When BaSi<sub>3</sub>P<sub>2</sub>S<sub>4</sub> (space group C2) (pair: P S) is calculated with PET-MAD scaled to r2SCAN+rVV10, in a cluster expansion on structures that the potential relaxed and DFT didn't, the share of antisites at 1000 K by a learned potential's cluster expansion, scaled to DFT is 0.0 % and the ordering energy by a learned potential's cluster expansion, scaled to DFT is 218 meV per atom.